Calculated properties

r²SCAN with semicore states predicts that an O atom (bonded to 1 In and 2 Zn at 1.87 to 2.03 Å) in a-In–Ga–Zn–O with cation ratio In:Ga:Zn = 4:2:3 (defect-free, melt-quenched sample 3) (remark: such values missed their lab check; a learned potential made the glass; the sign means little, as η is near 1) has an electric quadrupole coupling constant C_Q of the O-17 nucleus of 5.42 MHz.
LAK on r²SCAN geometries gives an O atom (neighbours Ga at 1.83 Å (which has 4 O), Zn at 2.05 Å (5 O), Zn at 2.06 Å (4 O), In at 2.20 Å (6 O); 3.7 Å from the defect) at an O vacancy holding one H (charge +1; as H on metal; the missing O was bonded to 2 In, 1 Ga and 1 Zn; nearest metals In at 1.8 Å, Zn at 2.2 Å, Ga at 2.2 Å, In at 2.5 Å and Zn at 3.4 Å) in amorphous In-Ga-Zn oxide (In:Ga:Zn = 1:3:6) (remark: such values missed their lab check; a learned potential made the glass; includes a lasting rearrangement of the glass) an electric quadrupole coupling constant C_Q of the O-17 nucleus of -3.15 MHz and a η_Q of 0.64.
HSE06 on r²SCAN geometries gives an O atom (bonded to 2 In and 1 Ga; 2.65 Å from the defect) at interstitial H (charge -1; as H on metal; nearest metals Ga at 1.7 Å, In at 1.8 Å, Zn at 2.7 Å, In at 3.2 Å and In at 3.3 Å) in a-In–Ga–Zn–O with cation ratio In:Ga:Zn = 3:1:1 (remark: such values missed their lab check; a learned potential made the glass; usually not the lowest form at this charge) an electric quadrupole coupling constant C_Q of the O-17 nucleus of 2.96 MHz.
r2SCAN predicts that an O atom (bonded to 3 In; 3.99 Å from the defect) at an O vacancy holding two H (charge +2; as one H on metal and a hydroxyl; the missing O was bonded to 3 In and 1 Zn; nearest metals In at 2.0 Å, In at 2.5 Å, In at 2.6 Å, Zn at 2.6 Å and In at 3.6 Å) in a-In–Ga–Zn–O with cation ratio In:Ga:Zn = 5:1:3 (remark: such values missed their lab check; a learned potential made the glass) has an electric quadrupole coupling constant C_Q of the O-17 nucleus of 3.69 MHz and a η_Q of 0.47.
r2SCAN predicts that an O atom (bonded to 2 Ga and 1 Zn; 3.14 Å from the defect) at an O vacancy holding one H (charge +1; as H on metal; the missing O was bonded to 1 In and 2 Ga; nearest metals Ga at 2.0 Å, In at 2.0 Å, Ga at 2.4 Å, Ga at 3.5 Å and Zn at 3.5 Å) in amorphous In-Ga-Zn oxide (In:Ga:Zn = 2:3:1) (remark: such values missed their lab check; a learned potential made the glass) has an electric quadrupole coupling constant C_Q of the O-17 nucleus of 5.54 MHz and a η_Q of 0.47.
LAK on r²SCAN geometries predicts that an O atom (bonded to 2 In and 2 Zn; 2.74 Å from the defect) at interstitial H (charge +1; as a hydroxyl; nearest metals Zn at 2.3 Å, In at 2.6 Å, In at 2.6 Å, Zn at 2.6 Å and In at 2.9 Å) in amorphous InZnO_x (In/Zn = 2/1) (remark: such values missed their lab check; a learned potential made the glass) has an electric quadrupole coupling constant C_Q of the O-17 nucleus of 1.40 MHz.
HSE06 on r²SCAN geometries predicts that an O atom (bonded to 1 In, 1 Ga and 2 Zn; 3.81 Å from the defect) at interstitial H (charge -1; as H on metal; nearest metals Zn at 1.8 Å, In at 2.0 Å, In at 2.4 Å, Ga at 2.7 Å and Ga at 2.7 Å) in amorphous InGaZnO4 quenched at 3 K/ps (remark: such values missed their lab check; a learned potential made the glass; usually not the lowest form at this charge) has an electric quadrupole coupling constant C_Q of the O-17 nucleus of -2.89 MHz.
LAK on r²SCAN geometries predicts that an O atom (bonded to 1 In and 2 Ga; 3.19 Å from the defect) at an O vacancy holding one H (charge +1; as H on metal; the missing O was bonded to 1 In and 2 Ga; nearest metals Ga at 1.8 Å, In at 2.2 Å, Ga at 2.3 Å, Ga at 3.4 Å and Ga at 3.7 Å) in amorphous In-Ga oxide (In:Ga = 1:5) (remark: such values missed their lab check; a learned potential made the glass) has an electric quadrupole coupling constant C_Q of the O-17 nucleus of 3.08 MHz.
LAK on r²SCAN geometries predicts that an O atom (bonded to 1 In and 2 Ga; 3.72 Å from the defect) at interstitial H (charge -1; as H on metal; nearest metals Ga at 1.7 Å, In at 2.0 Å, Ga at 3.3 Å, In at 3.3 Å and In at 3.4 Å) in amorphous InGaO_x (In/Ga = 1/1) (remark: such values missed their lab check; a learned potential made the glass; usually not the lowest form at this charge) has an electric quadrupole coupling constant C_Q of the O-17 nucleus of 4.65 MHz.
LAK on r²SCAN geometries predicts that an O atom (bonded to 3 In and 1 Ga at 1.89 to 2.40 Å) in a-In–Ga–Zn–O with cation ratio In:Ga:Zn = 4:1:1 (defect-free, melt-quenched sample 4) (remark: such values missed their lab check; a learned potential made the glass) has an electric quadrupole coupling constant C_Q of the O-17 nucleus of -1.72 MHz.
HSE06 on r²SCAN geometries gives an O atom (of a hydroxyl; neighbours Zn at 2.04 Å (which has 4 O), Zn at 2.18 Å (4 O), In at 2.18 Å (6 O); H at 0.989 Å; 0.99 Å from the defect) at interstitial H (charge -1; as a hydroxyl; nearest metals In at 2.5 Å, Zn at 2.5 Å, In at 2.6 Å, In at 2.6 Å and Zn at 2.7 Å) in a-In–Ga–Zn–O with cation ratio In:Ga:Zn = 2:1:1 (remark: such values missed their lab check; a learned potential made the glass; metals trap two of the electrons, and in HSE06 such forms are almost never as stable as charge +1) an electric quadrupole coupling constant C_Q of the O-17 nucleus of -4.63 MHz and a η_Q of 0.79.
r2SCAN predicts that an O atom (neighbours In at 2.07 Å (which has 4 O), In at 2.11 Å (5 O), In at 2.17 Å (6 O); 2.59 Å from the defect) at an O vacancy holding one H (charge +1; as H on metal; the missing O was bonded to 3 In; nearest metals In at 1.9 Å, In at 2.3 Å, In at 2.4 Å, In at 3.4 Å and In at 4.0 Å) in amorphous In2O3 (remark: such values missed their lab check; a learned potential made the glass) has an electric quadrupole coupling constant C_Q of the O-17 nucleus of 5.99 MHz and a η_Q of 0.56.
HSE06 on r²SCAN geometries predicts that an O atom (bonded to 3 Ga and 1 Zn; 2.93 Å from the defect) at an O vacancy (charge 0; the missing O was bonded to 1 In and 2 Ga; nearest metals Ga at 1.4 Å, In at 1.7 Å, Ga at 2.9 Å, Zn at 3.3 Å and Ga at 3.4 Å) in amorphous In-Ga-Zn oxide (In:Ga:Zn = 1:2:1) (remark: such values missed their lab check; a learned potential made the glass) has an electric quadrupole coupling constant C_Q of the O-17 nucleus of 2.97 MHz.
HSE06 on r²SCAN geometries predicts that an O atom (bonded to 3 In and 1 Ga at 1.87 to 2.60 Å) in a-In–Ga–Zn–O with cation ratio In:Ga:Zn = 2:1:2 (defect-free, melt-quenched sample 2) (remark: such values missed their lab check; a learned potential made the glass) has an electric quadrupole coupling constant C_Q of the O-17 nucleus of 2.65 MHz.
HSE06 on r²SCAN geometries predicts that an O atom (bonded to 2 In, 1 Ga and 1 Zn; 3.24 Å from the defect) at an O vacancy holding two H (charge 0; as two H on metals; the missing O was bonded to 2 In and 1 Ga; nearest metals Ga at 1.8 Å, In at 2.1 Å, Zn at 3.0 Å, In at 3.2 Å and Zn at 3.4 Å) in a-In–Ga–Zn–O with cation ratio In:Ga:Zn = 5:1:6 (remark: such values missed their lab check; a learned potential made the glass; includes a lasting rearrangement of the glass) has an electric quadrupole coupling constant C_Q of the O-17 nucleus of 3.84 MHz.
LAK on r²SCAN geometries predicts that an O atom (bonded to 1 In and 2 Ga; 1.71 Å from the defect) at interstitial H (charge +1; as a hydroxyl; nearest metals In at 2.5 Å, In at 2.7 Å, In at 2.7 Å, Ga at 2.8 Å and Ga at 2.9 Å) in amorphous InGaO_x (In/Ga = 3/1) (remark: such values missed their lab check; a learned potential made the glass; includes a lasting rearrangement of the glass) has an electric quadrupole coupling constant C_Q of the O-17 nucleus of -3.33 MHz.
HSE06 on r²SCAN geometries gives an O atom (bonded to 1 In, 1 Ga and 2 Zn; 3.99 Å from the defect) at interstitial H (charge -1; as a hydroxyl; nearest metals Ga at 2.5 Å, In at 2.5 Å, In at 2.6 Å, In at 2.7 Å and Zn at 2.8 Å) in a-In–Ga–Zn–O with cation ratio In:Ga:Zn = 1:1:4 (remark: such values missed their lab check; a learned potential made the glass; it may ionize in a larger cell; metals trap two of the electrons, and in HSE06 such forms are almost never as stable as charge +1; includes a lasting rearrangement of the glass) an electric quadrupole coupling constant C_Q of the O-17 nucleus of 2.07 MHz.
LAK on r²SCAN geometries gives an O atom (bonded to 3 In and 1 Zn; 3.25 Å from the defect) at an O vacancy (charge +2; the missing O was bonded to 3 In and 1 Zn; nearest metals In at 2.3 Å, Zn at 2.5 Å, In at 2.7 Å, In at 3.2 Å and In at 3.3 Å) in amorphous InZnO_x (In/Zn = 1/2) (remark: such values missed their lab check; a learned potential made the glass) an electric quadrupole coupling constant C_Q of the O-17 nucleus of -1.39 MHz.
HSE06 on r²SCAN geometries gives an O atom (bonded to 4 Zn; 2.13 Å from the defect) at an O vacancy (charge 0; the missing O was bonded to 1 In and 3 Zn; nearest metals Zn at 1.7 Å, In at 1.9 Å, Zn at 1.9 Å, Zn at 2.2 Å and Zn at 3.0 Å) in amorphous In-Zn oxide (In:Zn = 1:3) (remark: such values missed their lab check; a learned potential made the glass; it may ionize in a larger cell) an electric quadrupole coupling constant C_Q of the O-17 nucleus of 3.19 MHz.
LAK on r²SCAN geometries gives an O atom (neighbours Ga at 1.78 Å (which has 4 O), Zn at 2.00 Å (5 O), In at 2.08 Å (6 O); 3.02 Å from the defect) at interstitial H (charge -1; as H on metal; nearest metals Ga at 1.6 Å, Ga at 2.4 Å, Zn at 2.5 Å, Zn at 3.0 Å and In at 3.5 Å) in a-In–Ga–Zn–O with cation ratio In:Ga:Zn = 2:2:1 (remark: such values missed their lab check; a learned potential made the glass; usually not the lowest form at this charge; includes a lasting rearrangement of the glass; the sign means little, as η is near 1) an electric quadrupole coupling constant C_Q of the O-17 nucleus of -3.72 MHz and a η_Q of 0.97.
HSE06 on r²SCAN geometries gives an O atom (bonded to 2 In and 1 Zn at 1.87 to 2.32 Å) in a-In–Ga–Zn–O with cation ratio In:Ga:Zn = 10:1:1 (defect-free, melt-quenched sample 1) (remark: such values missed their lab check; a learned potential made the glass) an electric quadrupole coupling constant C_Q of the O-17 nucleus of 5.47 MHz.
HSE06 on r²SCAN geometries predicts that an O atom (bonded to 3 Ga; 2.42 Å from the defect) at an O vacancy holding one H (charge +1; as H on metal; the missing O was bonded to 3 Ga; nearest metals Ga at 1.8 Å, Ga at 2.0 Å, Ga at 2.9 Å, Ga at 3.0 Å and Ga at 3.4 Å) in amorphous Ga2O3 (remark: such values missed their lab check; a learned potential made the glass) has an electric quadrupole coupling constant C_Q of the O-17 nucleus of 5.58 MHz.
LAK on r²SCAN geometries gives an O atom (bonded to 3 Ga and 1 Zn at 1.88 to 2.21 Å) in a-In–Ga–Zn–O with cation ratio In:Ga:Zn = 1:3:2 (defect-free, melt-quenched sample 7) (remark: such values missed their lab check; a learned potential made the glass) an electric quadrupole coupling constant C_Q of the O-17 nucleus of -2.32 MHz.
HSE06 on r²SCAN geometries gives an O atom (bonded to 3 Ga and 1 Zn at 1.88 to 2.16 Å) in amorphous GaZnO_x (Ga/Zn = 5/1) (defect-free, melt-quenched sample 1) (remark: such values missed their lab check; a learned potential made the glass) an electric quadrupole coupling constant C_Q of the O-17 nucleus of 2.94 MHz.